Computed values

H2O adsorbed on a full inhibitor layer of pivalic acid (bound by tBuCOOH → C5H9O2* + ½ H2; 3.4 per nm²) on bare Cu(111) (1.48 nm² cell) was studied in r²SCAN+rVV10, where its shortest distance from the molecule's O to the surface's Cu equals 2.04 Å, its shortest distance from the molecule's H to the surface's O equals 1.78 Å and its q_Bader of the adsorbed molecule equals 0.07 e.